{"formula": "Ca3IrC4", "sg": "C2/m", "xc": "DFT-r2SCAN", "avg. NN distance at the Ir site (2 neighbors) [Å]": 1.960}